[ωB97M-V//r2SCAN+rVV10] α-AlF3(01-12), five-coordinated site, reaction Al* + F* + C2H6(g) → Al(C2H5)* + HF(g) at a top Al atom (originally bonded to 5 F), in-plane supercell area: 1.92 nm2 (remark: not checked against measurements; a state may be metastable): ΔE_rxn for the ligand-uptake step = 2.56 eV
[r2SCAN+rVV10] F-covered amorphous Al2O3 (7.2 F atoms/nm²), reaction Al(hfac)* + F* + Hhfac(g) → Al(hfac)2* + HF(g) at a top Al atom (originally bonded to 2 O and 2 F), in-plane supercell area: 1.11 nm2 (remark: not checked against measurements; a state may be metastable; crowded by its periodic images; one patch of a glass that a learned potential made; the surface is metastable, as it has a lower form): ΔE_rxn for the ligand-uptake step = -0.14 eV
[r2SCAN+rVV10] chlorinated m-HfO2(-111) with 9.2 Cl/nm², reaction Hf* + Cl* + HNMe2(g) → Hf(NMe2)* + HCl(g) at a top Hf atom (originally bonded to 4 O and 3 Cl), in-plane supercell area: 1.31 nm2 (remark: not checked against measurements; includes the strain of a crowded layer; may include a rearrangement of the surface): ΔE_rxn for the ligand-uptake step = 0.49 eV